Computed values

* wurtzite GaN, ($\mathrm{Fe_{Ga}}$ + $\mathrm{B_{Ga}}$) complex, charge -1, spin 2, about C1 symmetry, nucleus: Ga with 4 N at 1.91 to 1.97 Å, 3.19 Å from the atom with the most spin: PBEsol on HSE06 geometries quadrupole coupling eQVzz/h of ⁶⁹Ga -10.7 MHz, net spin on the atom (in its Voronoi cell) 0.012 electrons